Computed values

- Ga1 Ge1 O3 in P3̄1m, No. 162: MACE-MPA-0 (machine-learned potential) incompressibility 128 GPa
- ordered Cd₀.₆Hg₀.₄S in Imm2, No. 44: Stillinger-Weber (force field) incompressibility 64 GPa